Calculated properties

Q: What does TASK on r2SCAN geometries give for W_Mg-doped MgZnO$_2$ (Pmc21) at 12.5% site fraction, 2.6×10²¹ W/cm³ (non-SOC calculation, ordered alloy host at its undoped r2SCAN lattice constants, periodic neutral impurity array) (remark: not checked against measurements; the host is distorted throughout the cell)?
A: The mean energy of the minority-spin W d level in the conduction band (above the valence band edge) is 5.88 eV, the bottom of the minority-spin W d level in the conduction band (above the valence band edge) is 4.38 eV, the top of the minority-spin W d level in the conduction band (above the valence band edge) is 8.52 eV, the filling of the minority-spin W d level in the conduction band is 0.0 % and the share on W of the minority-spin W d level in the conduction band is 55 %.